First-principles data

formula & symmetry & method & remark & result \\
\hline
Sr$_3$(AsO$_4$)$_2$ & R-3m, rhombohedral & r2SCAN meta-GGA & - & E$_{ST}$ (hole) 1.14 eV; self-trapped hole level depth 2.97 eV; depth of the small hole polaron state localised on oxygen 2.97 eV \\
Cu$_4$CdZnGe$_2$O$_8$ & P2/c, monoclinic & r2SCAN meta-GGA & no self-trapped carrier was found & E$_{ST}$ (hole) 0.00 eV \\
K$_2$SnCl$_4$·H$_2$O & Pnma, orthorhombic & r2SCAN+rVV10 & - & E$_{ST}$ (hole) 1.09 eV; self-trapped hole level depth 2.42 eV \\
BiAlO$_3$ & Pmc2$_1$, orthorhombic & r2SCAN meta-GGA & - & E$_{ST}$ (hole) 0.15 eV; self-trapped hole level depth 1.25 eV \\
HgBeF$_4$ & I4$_1$/amd, tetragonal & r2SCAN meta-GGA & - & E$_{ST}$ (hole) 1.06 eV; self-trapped hole level depth 3.55 eV \\
Rb15Ga(BF4)Br9Cl6 & R3m & r2SCAN+rVV10 & - & E$_{ST}$ (hole) 1.76 eV; self-trapped hole level depth 3.37 eV \\
Sb$_2$SiO$_5$ & P2$_1$/c, monoclinic & r2SCAN+rVV10 & - & E$_{ST}$ (hole) 0.40 eV; self-trapped hole level depth 1.45 eV \\
Na11CuC12O12N12 & C2 & r2SCAN meta-GGA & - & E$_{ST}$ (hole) 1.16 eV; self-trapped hole level depth 2.17 eV \\